r2SCAN+U run on PuAgRbCl6 (No. 163) finished: band center ε_5f − E_VBM of occupied Pu states = -2.38 eV, number of electrons in occupied 3p states per Cl atom = 5.4, band center ε_3p − E_VBM of occupied Cl states = -2.36 eV
r2SCAN+rVV10 run on ScYBa2Te5 (No. 36) finished: band center ε_5s − E_VBM of occupied Te states = -10.24 eV, number of electrons in occupied 5p states per Te atom = 5.0, band center ε_5p − E_VBM of occupied Te states = -1.86 eV
r2SCAN+rVV10 run on MnAc2RaS5 (No. 140) finished: band center ε_3p − E_VBM of occupied S states = -2.27 eV
r2SCAN+rVV10 run on MgTlRbCl4 (No. 11) finished: band center ε_3p − E_VBM of occupied Cl states = -1.51 eV